DFT results

r²SCAN gives the ScCo/AlN(0001) contact an interfacial energy γ of 1.66 J m-2.